Simulation summary

CaRhZn in Pnma by DFT-r2SCAN → calcium 3d density of states at the Fermi energy per eV per calcium atom 0.28, rhodium 4d density of states at the Fermi energy per eV per rhodium atom 0.40, zinc 3d density of states at the Fermi energy per eV per zinc atom 0.013
Ti12In3Sb in Pmmm by DFT-r2SCAN → titanium 3d density of states at the Fermi energy per eV per titanium atom 1.11, indium 5s density of states at the Fermi energy per eV per indium atom 0.014, indium 5p density of states at the Fermi energy per eV per indium atom 0.25, antimony 5s density of states at the Fermi energy per eV per antimony atom 0.011, antimony 5p density of states at the Fermi energy per eV per antimony atom 0.11
Fe5Rh6Ge in P2/m by DFT-r2SCAN → iron 3d density of states at the Fermi energy per eV per iron atom 0.43, rhodium 4d density of states at the Fermi energy per eV per rhodium atom 0.16, germanium 4s density of states at the Fermi energy per eV per germanium atom 0.021, germanium 4p density of states at the Fermi energy per eV per germanium atom 0.15
Ni3Rh3Ir2 in C2/m by DFT-r2SCAN → nickel 3d density of states at the Fermi energy per eV per nickel atom 1.15, rhodium 4d density of states at the Fermi energy per eV per rhodium atom 1.10, iridium 5d density of states at the Fermi energy per eV per iridium atom 1.23
Mn4FeCo10Si5 in R-3m by DFT-r2SCAN → manganese 3d density of states at the Fermi energy per eV per manganese atom 0.30, iron 3d density of states at the Fermi energy per eV per iron atom 0.066, cobalt 3d density of states at the Fermi energy per eV per cobalt atom 0.20, silicon 3p density of states at the Fermi energy per eV per silicon atom 0.17
Y2Mg3Rh2 in C2/m by DFT-r2SCAN → yttrium 4d density of states at the Fermi energy per eV per yttrium atom 0.79, rhodium 4d density of states at the Fermi energy per eV per rhodium atom 0.34
Sr3Zn2In4 in C2/m by DFT-r2SCAN → strontium 4d density of states at the Fermi energy per eV per strontium atom 0.43, zinc 3d density of states at the Fermi energy per eV per zinc atom 0.008, indium 5s density of states at the Fermi energy per eV per indium atom 0.021, indium 5p density of states at the Fermi energy per eV per indium atom 0.48
Ca3In2Sn in Cmmm by DFT-r2SCAN → calcium 3d density of states at the Fermi energy per eV per calcium atom 0.16, indium 5s density of states at the Fermi energy per eV per indium atom 0.056, indium 5p density of states at the Fermi energy per eV per indium atom 0.28, tin 5s density of states at the Fermi energy per eV per tin atom 0.034, tin 5p density of states at the Fermi energy per eV per tin atom 0.34
Ag5Zn4Al in P4/mmm by DFT-r2SCAN → silver 4d density of states at the Fermi energy per eV per silver atom 0.036, zinc 3d density of states at the Fermi energy per eV per zinc atom 0.004, aluminum 3p density of states at the Fermi energy per eV per aluminum atom 0.29
Cr2NiIr in P4/mmm by DFT-r2SCAN → chromium 3d density of states at the Fermi energy per eV per chromium atom 0.70, nickel 3d density of states at the Fermi energy per eV per nickel atom 0.38, iridium 5d density of states at the Fermi energy per eV per iridium atom 0.60
Hf2Co3Zn in R-3m by DFT-r2SCAN → hafnium 5d density of states at the Fermi energy per eV per hafnium atom 0.86, cobalt 3d density of states at the Fermi energy per eV per cobalt atom 0.82, zinc 3d density of states at the Fermi energy per eV per zinc atom 0.023
Y5MgSe6 in C2/m by DFT-r2SCAN → yttrium 4d density of states at the Fermi energy per eV per yttrium atom 0.77, selenium 4p density of states at the Fermi energy per eV per selenium atom 0.059
Y4MgAg2Au in R-3m by DFT-r2SCAN → yttrium 4d density of states at the Fermi energy per eV per yttrium atom 0.97, silver 4d density of states at the Fermi energy per eV per silver atom 0.062, gold 5d density of states at the Fermi energy per eV per gold atom 0.071
Sc2Pd3Si5 in Ibam by DFT-r2SCAN → scandium 3d density of states at the Fermi energy per eV per scandium atom 0.54, palladium 4d density of states at the Fermi energy per eV per palladium atom 0.14, silicon 3p density of states at the Fermi energy per eV per silicon atom 0.20
Au7Sn2Ge2 in C2/m by DFT-r2SCAN → gold 5d density of states at the Fermi energy per eV per gold atom 0.11, tin 5s density of states at the Fermi energy per eV per tin atom 0.13, tin 5p density of states at the Fermi energy per eV per tin atom 0.49, germanium 4s density of states at the Fermi energy per eV per germanium atom 0.076, germanium 4p density of states at the Fermi energy per eV per germanium atom 0.46
Ti2S3 in C2/m by DFT-r2SCAN → titanium 3d density of states at the Fermi energy per eV per titanium atom 1.07, sulfur 3p density of states at the Fermi energy per eV per sulfur atom 0.098
CaLaMg17 in R3m by DFT-r2SCAN → calcium 3d density of states at the Fermi energy per eV per calcium atom 0.85, lanthanum 5d density of states at the Fermi energy per eV per lanthanum atom 1.31, lanthanum 4f density of states at the Fermi energy per eV per lanthanum atom 0.11
Ca3CuAl3Ge2 in P-62m by DFT-r2SCAN → calcium 3d density of states at the Fermi energy per eV per calcium atom 0.12, copper 3d density of states at the Fermi energy per eV per copper atom 0.086, aluminum 3p density of states at the Fermi energy per eV per aluminum atom 0.16, germanium 4s density of states at the Fermi energy per eV per germanium atom 0.035, germanium 4p density of states at the Fermi energy per eV per germanium atom 0.18
SrFeCoP2 in I-4m2 by DFT-r2SCAN → strontium 4d density of states at the Fermi energy per eV per strontium atom 0.30, iron 3d density of states at the Fermi energy per eV per iron atom 0.55, cobalt 3d density of states at the Fermi energy per eV per cobalt atom 0.34, phosphorus 3p density of states at the Fermi energy per eV per phosphorus atom 0.19
CaTaNi10 in Pmmm by DFT-r2SCAN → calcium 3d density of states at the Fermi energy per eV per calcium atom 0.17, tantalum 5d density of states at the Fermi energy per eV per tantalum atom 0.71, nickel 3d density of states at the Fermi energy per eV per nickel atom 0.72
LiIrPt2 in Cmmm by DFT-r2SCAN → iridium 5d density of states at the Fermi energy per eV per iridium atom 0.84, platinum 5d density of states at the Fermi energy per eV per platinum atom 0.46
AgInGaBi in F-43m by DFT-r2SCAN → silver 4d density of states at the Fermi energy per eV per silver atom 0.020, indium 5s density of states at the Fermi energy per eV per indium atom 0.052, indium 5p density of states at the Fermi energy per eV per indium atom 0.23, gallium 4s density of states at the Fermi energy per eV per gallium atom 0.042, gallium 4p density of states at the Fermi energy per eV per gallium atom 0.15, bismuth 6s density of states at the Fermi energy per eV per bismuth atom 0.019
HfZrCuSi4 in Cmcm by DFT-r2SCAN → hafnium 5d density of states at the Fermi energy per eV per hafnium atom 0.36, zirconium 4d density of states at the Fermi energy per eV per zirconium atom 0.54, copper 3d density of states at the Fermi energy per eV per copper atom 0.090, silicon 3p density of states at the Fermi energy per eV per silicon atom 0.16
FeRuRhSn in F-43m by DFT-r2SCAN → iron 3d density of states at the Fermi energy per eV per iron atom 0.87, ruthenium 4d density of states at the Fermi energy per eV per ruthenium atom 0.30, rhodium 4d density of states at the Fermi energy per eV per rhodium atom 0.55, tin 5s density of states at the Fermi energy per eV per tin atom 0.013, tin 5p density of states at the Fermi energy per eV per tin atom 0.18
Ba6PdPtAu2 in R3 by DFT-r2SCAN → barium 5d density of states at the Fermi energy per eV per barium atom 0.49, palladium 4d density of states at the Fermi energy per eV per palladium atom 0.045, platinum 5d density of states at the Fermi energy per eV per platinum atom 0.050, gold 5d density of states at the Fermi energy per eV per gold atom 0.015
MnNi2Pt8 in C2/m by DFT-r2SCAN → manganese 3d density of states at the Fermi energy per eV per manganese atom 0.22, nickel 3d density of states at the Fermi energy per eV per nickel atom 0.95, platinum 5d density of states at the Fermi energy per eV per platinum atom 0.74
Sc4N in C2/c by DFT-r2SCAN → scandium 3d density of states at the Fermi energy per eV per scandium atom 0.94, nitrogen 2p density of states at the Fermi energy per eV per nitrogen atom 0.047
Sc6CBi2 in Fm-3m by DFT-r2SCAN → scandium 3d density of states at the Fermi energy per eV per scandium atom 0.76, carbon 2p density of states at the Fermi energy per eV per carbon atom 0.052, bismuth 6s density of states at the Fermi energy per eV per bismuth atom 0.015, bismuth 6p density of states at the Fermi energy per eV per bismuth atom 0.051
Ca2AgGa3Al4 in P-4m2 by DFT-r2SCAN → calcium 3d density of states at the Fermi energy per eV per calcium atom 0.23, silver 4d density of states at the Fermi energy per eV per silver atom 0.052, gallium 4s density of states at the Fermi energy per eV per gallium atom 0.014, gallium 4p density of states at the Fermi energy per eV per gallium atom 0.18, aluminum 3p density of states at the Fermi energy per eV per aluminum atom 0.17
La6O5N in C2/m by DFT-r2SCAN → lanthanum 5d density of states at the Fermi energy per eV per lanthanum atom 0.60, lanthanum 4f density of states at the Fermi energy per eV per lanthanum atom 0.16, oxygen 2p density of states at the Fermi energy per eV per oxygen atom 0.046, nitrogen 2p density of states at the Fermi energy per eV per nitrogen atom 0.067
Y8C3OS4 in R-3m by DFT-r2SCAN → yttrium 4d density of states at the Fermi energy per eV per yttrium atom 0.34, carbon 2p density of states at the Fermi energy per eV per carbon atom 0.069, oxygen 2p density of states at the Fermi energy per eV per oxygen atom 0.031, sulfur 3p density of states at the Fermi energy per eV per sulfur atom 0.046
LaPt3Ge2 in P63/mmc by DFT-r2SCAN → lanthanum 5d density of states at the Fermi energy per eV per lanthanum atom 0.69, lanthanum 4f density of states at the Fermi energy per eV per lanthanum atom 0.075, platinum 5d density of states at the Fermi energy per eV per platinum atom 0.31, germanium 4s density of states at the Fermi energy per eV per germanium atom 0.039, germanium 4p density of states at the Fermi energy per eV per germanium atom 0.34